r²SCAN gives a near-interface Ga dangling bond (3 × N back bonds) with OH added, Si3N4 on polar GaN faces (0.6 Å deep in GaN, interface 1, Ga-face (0001) GaN/Si3N4) (remark: one site in one model; the passivant also bonds to other atoms; its depth differs with its charge; this method missed its lab check) a O-H bond length (charge state 0) of 0.985 Å, a harmonic O-H stretch wavenumber (charge state 0) of 3330 cm-1, an anharmonic O-H stretch wavenumber (charge state 0) of 3031 cm-1, a harmonic O-D stretch wavenumber (charge state 0) of 2424 cm-1 and an anharmonic O-D stretch wavenumber (charge state 0) of 2267 cm-1.
r²SCAN gives a Si dangling bond (backed by three O) with added OH near the interface of SiO2 on Si0.75Ge0.25(001) strained to Si (3.6 Å into the amorphous SiO2 from interface 2) (remark: one site in one model; this method missed its lab check) a O-H bond length (charge state 0) of 0.962 Å, a harmonic O-H stretch wavenumber (charge state 0) of 3785 cm-1, an anharmonic O-H stretch wavenumber (charge state 0) of 3597 cm-1, a harmonic O-D stretch wavenumber (charge state 0) of 2756 cm-1 and an anharmonic O-D stretch wavenumber (charge state 0) of 2655 cm-1.